Simulation summary

rev-vdW-DF2 gives Rh(111) with one Rh atom 4.3 Å below the surface replaced by Ta a h_Ta above the clean-surface top atomic plane of -4.32 Å, an off-center displacement of Ta of 0.02 Å, a shortest Ta–Rh distance of 2.67 Å, a Ta Bader charge of 1.46 e and a maximum relaxation distance of any host atom of 0.07 Å. rev-vdW-DF2 gives one Ta atom filling a single Al vacancy in the top atomic layer of the Al-terminated (100) facet of RuAl a h_Ta above the clean-surface top atomic plane of 0.09 Å, an off-center displacement of Ta of 0.09 Å, a shortest Ta–Ru distance of 2.49 Å, a shortest Ta–Al distance of 2.94 Å, a Ta Bader charge of 0.84 e and a maximum relaxation distance of any host atom of 0.07 Å. rev-vdW-DF2 predicts that Ru(0001) with one Ru atom 4.2 Å below the surface replaced by Ta has a h_Ta above the clean-surface top atomic plane of -4.18 Å, an off-center displacement of Ta of 0.01 Å, a shortest Ta–Ru distance of 2.69 Å, a Ta Bader charge of 1.22 e and a maximum relaxation distance of any host atom of 0.06 Å. rev-vdW-DF2 gives Ta in place of one Si atom 0.6 Å below the Co/Si-terminated CoSi(100) surface a h_Ta above the clean-surface top atomic plane of -0.57 Å, an off-center displacement of Ta of 0.07 Å, a shortest Ta–Co distance of 2.36 Å, a shortest Ta–Si distance of 2.73 Å, a Ta Bader charge of 1.10 e and a maximum relaxation distance of any host atom of 0.14 Å. rev-vdW-DF2 gives Mo(110) with one top-layer Mo atom replaced by Ta (remark: run without spin, though it may be magnetic) a h_Ta above the clean-surface top atomic plane of 0.09 Å, an off-center displacement of Ta of 0.09 Å, a shortest Ta–Mo distance of 2.73 Å, a Ta Bader charge of 0.40 e and a maximum relaxation distance of any host atom of 0.04 Å.